compound, space group, functional, computed VBM–CBM gap [eV]
potassium dithiomolybdate, "C2/c, no. 15", HSE12s, 3.06